Simulation summary

We ran SevenNet-l3i5 (machine-learned potential) on WMo3 (space group P2/m) (-2.4% uniaxial strain along [001]) and found that its elastic strain energy is 4.681 meV per atom and its axial stress under uniaxial loading (tensile positive) is -3.868 GPa.

We ran SevenNet-0 (machine-learned potential) on FeI₃O₉ (space group P6₃, No. 173) (+1.6% [0001] uniaxial strain) (remark: not the ground state) and found that its elastic strain energy is 0.286 meV per atom and its axial stress under uniaxial loading (tensile positive) is 0.338 GPa.

When wurtzite CdSe (space group P63mc) (+2% uniaxial strain along [0001]) is calculated with PBEsol, the elastic strain energy is 1.841 meV per atom and the axial stress under uniaxial loading (tensile positive) is 1.197 GPa.

We ran PET-OMat-S (machine-learned potential) on MnFePdNi₅ (space group P4/mmm, No. 123) (-0.75% biaxial strain parallel to (001)) and found that its elastic strain energy is 0.822 meV per atom and its mean in-plane normal stress in the tension-positive convention is -1.506 GPa.

We ran PW91 on MgCdSTe (space group P3m1) (+3% biaxial strain in the (0001) plane) and found that its elastic strain energy is 10.95 meV per atom and its mean in-plane normal stress in the tension-positive convention is 1.920 GPa.

When LaYCu₂Sb₄ (space group P4mm, No. 99) (-2.4% [100] uniaxial strain) is calculated with MACE-MPA-0 (machine-learned potential), the elastic strain energy is 3.791 meV per atom and the axial stress under uniaxial loading (tensile positive) is -2.098 GPa.

When ordered SnS₀.₂Te₀.₈ (space group I4/mmm, No. 139) (-0.5% biaxial strain parallel to (001)) is calculated with PBE, the elastic strain energy is 0.602 meV per atom and the mean in-plane normal stress in the tension-positive convention is -0.602 GPa.

We ran SevenNet-l3i5 (machine-learned potential) on KFeSe₂ (space group C2/c, No. 15) (+2% biaxial strain parallel to (001)) and found that its elastic strain energy is 1.834 meV per atom and its mean in-plane normal stress in the tension-positive convention is 0.506 GPa.

We ran SevenNet-l3i5 (machine-learned potential) on novgorodovaite (CaCH₂O₃Cl) (+1% biaxial strain parallel to (001)) and found that its elastic strain energy is 0.866 meV per atom and its mean in-plane normal stress in the tension-positive convention is 1.131 GPa.

When spinel Ge₃N₄ (+0.75% biaxial strain parallel to (001)) is calculated with r²SCAN, the elastic strain energy is 1.468 meV per atom and the mean in-plane normal stress in the tension-positive convention is 3.134 GPa.

We ran PET-OMat-S+D3(BJ) (machine-learned potential) on W4SSe6Te (space group Cm) (-2.25% biaxial strain in the (100) plane) and found that its elastic strain energy is 14.25 meV per atom and its mean in-plane normal stress in the tension-positive convention is -5.186 GPa.

We ran PET-OMat-S+D3(BJ) (machine-learned potential) on ordered Mo₀.₇₅W₀.₂₅S₂ (space group Imm2, No. 44) (-2% biaxial strain parallel to (010)) and found that its elastic strain energy is 11.85 meV per atom and its mean in-plane normal stress in the tension-positive convention is -5.521 GPa.

We ran PBEsol on CoNiSi₄ (space group P4/mmm, No. 123) (-1.5% biaxial strain parallel to (001)) (remark: doubtful) and found that its elastic strain energy is 4.023 meV per atom.

When Ge3Si3N8 (space group Pm) (+3% biaxial strain in the (100) plane) is calculated with PET-MAD-S 1.6+D3(BJ) (machine-learned potential), the elastic strain energy is 24.77 meV per atom and the mean in-plane normal stress in the tension-positive convention is 11.46 GPa.

When Ba₂ZrTiO₆ (space group P4/mmm, No. 123) (+2% biaxial (110) strain at constant perpendicular cell length) is calculated with r²SCAN, the elastic strain energy is 12.63 meV per atom and the mean in-plane normal stress in the tension-positive convention is 7.351 GPa.

We ran SevenNet-l3i5 (machine-learned potential) on In₂Ga₂SeTe₃ (space group Fmm2, No. 42) (+1.5% [010] uniaxial strain) and found that its elastic strain energy is 0.563 meV per atom and its axial stress under uniaxial loading (tensile positive) is 0.389 GPa.

When Co3PdSi4 (space group R3) (-1% biaxial strain in the (10-10) plane) is calculated with PET-OMat-S (machine-learned potential), the elastic strain energy is 2.588 meV per atom and the mean in-plane normal stress in the tension-positive convention is -3.513 GPa.

When HfWN2 (space group P-6m2) (-2.4% uniaxial strain along [0001]) is calculated with PET-MAD-S 1.6 (machine-learned potential), the elastic strain energy is 9.946 meV per atom and the axial stress under uniaxial loading (tensile positive) is -12.17 GPa.

We ran MACE-MPA-0 (machine-learned potential) on a two-dimensional crystal of Sn₂TeSSe₂ (+0.75% equibiaxial in-plane strain) and found that its elastic strain energy is 1.006 meV per atom and its average in-plane stress (tensile positive) is 0.483 N/m.

We ran rev-vdW-DF2 on BaPb2C2O6F2 (space group R-3m) (-1.5% biaxial strain in the (10-10) plane) and found that its elastic strain energy is 2.142 meV per atom and its mean in-plane normal stress in the tension-positive convention is -1.371 GPa.

We ran SevenNet-l3i5 (machine-learned potential) on Cu₄BiAs₃S₄ (space group Pm, No. 6) (+1.6% biaxial (001) strain at constant perpendicular cell length) and found that its elastic strain energy is 4.142 meV per atom and its mean in-plane normal stress in the tension-positive convention is 1.929 GPa.

We ran SevenNet-l3i5 (machine-learned potential) on ordered AlAs₀.₅Sb₀.₅ (space group P-4m2, No. 115) (-3% [100] uniaxial strain) and found that its elastic strain energy is 4.930 meV per atom and its axial stress under uniaxial loading (tensile positive) is -1.974 GPa.

When NbWSi₄ (space group Amm2, No. 38) (+1.2% biaxial strain parallel to (010)) is calculated with PBE (remark: doubtful), the elastic strain energy is 3.965 meV per atom.

When PNbS₄ (space group I-4, No. 82) (+2% biaxial (001) strain at constant perpendicular cell length) is calculated with PBEsol, the elastic strain energy is 1.363 meV per atom and the mean in-plane normal stress in the tension-positive convention is 0.422 GPa.

When D0a TaNi₃ (-2.4% [001] uniaxial strain) is calculated with EAM (force field), the elastic strain energy is 4.565 meV per atom and the axial stress under uniaxial loading (tensile positive) is -5.258 GPa.

When antifluorite Na₂Se (-1% [001] uniaxial strain) is calculated with MACE-MPA-0 (machine-learned potential), the elastic strain energy is 0.337 meV per atom and the axial stress under uniaxial loading (tensile positive) is -0.401 GPa.

When Co10B4CTe (space group I422) (-3% biaxial strain in the (001) plane) is calculated with PBE (remark: doubtful), the elastic strain energy is 20.76 meV per atom.

We ran CHGNet 0.3.0 (machine-learned potential) on corundum-type In2O3 (space group R-3c) (+1.5% biaxial strain in the (0001) plane) and found that its elastic strain energy is 3.889 meV per atom and its mean in-plane normal stress in the tension-positive convention is 2.977 GPa.

We ran MACE-MPA-0 (machine-learned potential) on Ti3CoPd2Ge3 (space group Amm2) (+0.5% uniaxial strain along [100]) and found that its elastic strain energy is 0.129 meV per atom and its axial stress under uniaxial loading (tensile positive) is 0.567 GPa.

We ran PBE+D3(BJ) on MgZn2O3 (space group P-3m1) (+4.5% biaxial strain in the (0001) plane) and found that its elastic strain energy is 36.59 meV per atom and its mean in-plane normal stress in the tension-positive convention is 12.68 GPa.

When CdZnSSe (space group P3m1, No. 156) (shear strain of +1.12% between the [0001] and [11-20] directions) is calculated with PET-MAD-S 1.6 (machine-learned potential), the elastic strain energy is 0.155 meV per atom and the τ is 0.188 GPa.

When Pb₂TiSnO₆ (space group Pmm2, No. 25) (+2.4% biaxial (001) strain at constant perpendicular cell length) is calculated with PBEsol, the elastic strain energy is 14.62 meV per atom and the mean in-plane normal stress in the tension-positive convention is 7.160 GPa.